{"formula": "Al5As2GaSb4", "sg": "P3m1, no. 156", "case": "neutral As vacancy (VAs) (site 2 of 2), 48-site supercell, all Δμ = 0 relative to the elemental phases", "xc": "DFT (PBEsol)", "energy of formation [eV]": 3.59}
{"formula": "Mg2Ni3B", "sg": "R-3m", "case": "neutral Ni vacancy, 24-atom cell, from the pure elements", "xc": "DFT-LDA", "remark": "doubtful: it includes the strain energy of another functional's geometry", "energy of formation [eV]": 1.96}
{"formula": "CaFeIrP2", "sg": "I-4m2", "case": "neutral P-on-Fe antisite, 25-atom cell, from the pure elements", "xc": "DFT (PBEsol)", "energy of formation [eV]": 2.65}
{"formula": "MoSTe", "sg": "P3m1, no. 156", "case": "neutral H interstitial defect (H_i), 36-site supercell, all Δμ = 0 relative to the elemental phases", "xc": "SevenNet-l3i5 (machine-learned potential)", "remark": "doubtful: it includes the strain energy of another functional's geometry", "energy of formation [eV]": 1.53}
{"formula": "Ru2CoCu2Al5 intermetallic", "sg": "P4mm, no. 99", "case": "neutral Co-on-Cu antisite defect (CoCu) (next to 8 Al, 5 Cu and 1 Ru), 40-site supercell, all Δμ = 0 relative to the elemental phases", "xc": "DFT (PBEsol)", "energy of formation [eV]": -0.44}
{"formula": "Al2AsIn4N5", "sg": "Cm, no. 8", "case": "neutral In vacancy (VIn) (site 1 of 4), 36-site supercell, all Δμ = 0 relative to the elemental phases", "xc": "DFT (PBEsol)", "energy of formation [eV]": 3.11}
{"formula": "Sr2PtZn3Ga4 intermetallic", "sg": "P-4m2, no. 115", "case": "neutral Pt-on-Zn antisite defect (PtZn) (5-fold site), 30-site supercell, all Δμ = 0 relative to the elemental phases", "xc": "PET-OMat-S (machine-learned potential)", "energy of formation [eV]": -1.40}
{"formula": "PtCu2Al intermetallic", "sg": "P4/mmm, no. 123", "case": "neutral Cu-on-Pt antisite defect (CuPt), 32-site supercell, all Δμ = 0 relative to the elemental phases", "xc": "rMS-RPBEl", "remark": "doubtful: it includes the strain energy of another functional's geometry", "energy of formation [eV]": 1.38}
{"formula": "Ag3Sn", "sg": "I4/mmm", "case": "neutral Ag vacancy (site 2 of 2), 32-atom cell, Ag-rich", "xc": "DFT (PBEsol)", "remark": "doubtful", "energy of formation [eV]": 0.35}
{"formula": "Au3Ag2", "sg": "P4/m", "case": "neutral Au vacancy (next to 4 Ag and 8 Au), 30-atom cell, Au-rich", "xc": "DFT (PBEsol)", "energy of formation [eV]": 0.82}
{"formula": "FePt3Ni2 intermetallic", "sg": "Cmmm, no. 65", "case": "neutral Ni-on-Pt antisite defect (NiPt) (next to 2 Fe, 6 Ni and 4 Pt), 36-site supercell, all Δμ = 0 relative to the elemental phases", "xc": "PET-OMat-S (machine-learned potential)", "energy of formation [eV]": 0.29}
{"formula": "Sc2HfB6 (scandium hafnium boride)", "sg": "P6/mmm, no. 191", "case": "neutral B vacancy (VB), 27-site supercell, all Δμ = 0 relative to the elemental phases", "xc": "r2SCAN meta-GGA", "energy of formation [eV]": 3.81}
{"formula": "Au3VSe4 (gold vanadium selenide)", "sg": "P-43m, no. 215", "case": "neutral Se vacancy (Vac_Se), 32-site supercell, all Δμ = 0 relative to the elemental phases", "xc": "DFT (PBEsol)", "energy of formation [eV]": 1.52}
{"formula": "Ta3TiC2Sn2", "sg": "P3m1", "case": "neutral C vacancy (next to 6 Ta), 32-atom cell, from the pure elements", "xc": "r2SCAN meta-GGA", "energy of formation [eV]": 2.05}
{"formula": "V2Pt3 intermetallic", "sg": "I4/mmm, no. 139", "case": "neutral B interstitial defect (B_i), Pt-rich limit, 25-atom supercell", "xc": "r2SCAN meta-GGA", "energy of formation [eV]": 1.02}
{"formula": "Ra2ScWO6", "sg": "Fm-3m", "case": "neutral Ra vacancy, 40-atom cell, from the pure elements", "xc": "r2SCAN meta-GGA", "energy of formation [eV]": 3.00}
{"formula": "SnGe3", "sg": "C2", "case": "neutral Sn vacancy (site 1 of 2), 36-atom cell, Sn-rich", "xc": "DFT (PBEsol)", "remark": "doubtful: it relaxed to a cell whose proportions differ from the given one's by over 8%", "energy of formation [eV]": 2.30}
{"formula": "Cd2HgZnTe4 (cadmium mercury zinc telluride)", "sg": "Pmm2, no. 25", "case": "neutral Cd-on-Zn antisite defect (CdZn), 32-site supercell, all Δμ = 0 relative to the elemental phases", "xc": "DFT (PBEsol)", "energy of formation [eV]": 0.01}
{"formula": "Zr2S3 (zirconium sulfide)", "sg": "P-31c, no. 163", "case": "neutral S vacancy (VS), Zr-rich limit, 40-atom supercell", "xc": "MS0", "remark": "doubtful: it includes the strain energy of another functional's geometry", "energy of formation [eV]": 1.32}
{"formula": "LaScRhSi2 (lanthanum scandium rhodium silicide)", "sg": "I-4m2, no. 119", "case": "neutral Rh vacancy (VRh), 25-site supercell, all Δμ = 0 relative to the elemental phases", "xc": "AM05", "remark": "doubtful: it includes the strain energy of another functional's geometry", "energy of formation [eV]": 2.67}
{"formula": "Ta4Nb3VC8", "sg": "P2/m", "case": "neutral C interstitial, 32-atom cell, from the pure elements", "xc": "r2SCAN meta-GGA", "energy of formation [eV]": 4.20}
{"formula": "MgMn2Cl6", "sg": "C2/m", "case": "neutral Mg vacancy, 36-atom cell, from the pure elements", "xc": "HSE06 hybrid DFT", "remark": "not the ground state; doubtful: it includes the strain energy of another functional's geometry", "energy of formation [eV]": 6.61}
{"formula": "CdSnS2 (cadmium tin sulfide)", "sg": "P4/mmm, no. 123", "case": "neutral H interstitial defect (H_i), 32-site supercell, all Δμ = 0 relative to the elemental phases", "xc": "rev-vdW-DF2", "remark": "doubtful: it includes the strain energy of another functional's geometry", "energy of formation [eV]": 1.66}
{"formula": "CsNa5Bi2 intermetallic", "sg": "P3m1, no. 156", "case": "neutral Na vacancy (VNa) (next to 4 Bi, 1 Cs and 6 Na), 32-site supercell, all Δμ = 0 relative to the elemental phases", "xc": "PET-OMat-S (machine-learned potential)", "energy of formation [eV]": 0.93}